Formula  Space group  System  Method  Surface energy per unit area [J/m²]
TiVSi4  Amm2  (010) surface, 3.5 Å film  GGA-PBE  2.01